Calculated properties

compound, space group, case, functional, remark, result
MoCuO4-III, -, "lithium dopant on a molybdenum site, 1 in 4", vdW-DF2, "not the ground state; doubtful: the moment doesn't fit the electron count, so bands are partly filled on this k-mesh", calculated electronic gap between occupied and empty levels 0.000 eV
rhombohedral InCuS2, R3m, "phosphorus dopant on a sulfur site (next to 1 Cu and 3 In), 1 in 14", PBEsol, -, calculated electronic gap between occupied and empty levels 0.000 eV
tetragonal Bi2O2Te, I4/mmm, "antimony dopant on a bismuth site, 25% Sb", r2SCAN+rVV10, -, calculated electronic gap between occupied and empty levels 0.153 eV
tetragonal NiCa2N2, I4/mmm, "indium dopant on a nickel site, 1 in 6", HSE06, -, calculated electronic gap between occupied and empty levels 0.708 eV; maximum local spin moment 1.247 Bohr magnetons